Computed values

MnFe3Co in Cm was studied in MEAM (force field), where its lowest optical phonon at the zone centre (negative if imaginary) equals 86.49 cm⁻¹. NbRu3Co2Al4 in P4mm was studied in DFT-PBEsol, where its lowest optical phonon at the zone centre (negative if imaginary) equals 75.67 cm⁻¹. Sr2In2Al in C2/m was studied in DFT-PBEsol, where its lowest optical phonon at the zone centre (negative if imaginary) equals 55.92 cm⁻¹. Co3AlSi5 in C2/c was studied in DFT-PBEsol, where its lowest optical phonon at the zone centre (negative if imaginary) equals 123.8 cm⁻¹. Within DFT-PBEsol, Nb6Mn7 in R-3m is found to have a lowest optical phonon at the zone centre (negative if imaginary) of 83.23 cm⁻¹. CoPdNi2 in P4/mmm was studied in EAM (force field), where its lowest optical phonon at the zone centre (negative if imaginary) equals 110.2 cm⁻¹. Within DFT-PBEsol, LaRuSbO6 in P312 is found to have a lowest optical phonon at the zone centre (negative if imaginary) of 120.4 cm⁻¹. CsK2Au2 in Cmc2_1 was studied in DFT-PBEsol, where its lowest optical phonon at the zone centre (negative if imaginary) equals 19.05 cm⁻¹. Within DFT-PBEsol, MnPd4Al5 in P4/mmm is found to have a lowest optical phonon at the zone centre (negative if imaginary) of 67.11 cm⁻¹. Within DFT-PBEsol, In4AlP4Sb in I-4m2 is found to have a lowest optical phonon at the zone centre (negative if imaginary) of 34.96 cm⁻¹. BiTeS2O in P4/nmm was studied in MACE-MPA-0 (machine-learned potential), where its lowest optical phonon at the zone centre (negative if imaginary) equals 28.95 cm⁻¹. Within DFT-PBEsol, NbCo3Al2 in P4/mmm is found to have a lowest optical phonon at the zone centre (negative if imaginary) of 136.4 cm⁻¹. Within PET-MAD-S 1.6 (machine-learned potential), Ca2Pd6Sn in P-3m1 is found to have a lowest optical phonon at the zone centre (negative if imaginary) of 65.94 cm⁻¹. Within SevenNet-l3i5 (machine-learned potential), CaLa2HfO6 in P21/c is found to have a lowest optical phonon at the zone centre (negative if imaginary) of 63.94 cm⁻¹. Within SevenNet-0 (machine-learned potential), CaMg5Ga2 in Immm (remark: doubtful: it relaxed to a cell whose proportions differ from the given one's by over 8%) is found to have a lowest optical phonon at the zone centre (negative if imaginary) of 76.77 cm⁻¹. Within PET-OMat-S (machine-learned potential), Rh2Pt in Pnma is found to have a lowest optical phonon at the zone centre (negative if imaginary) of 82.47 cm⁻¹.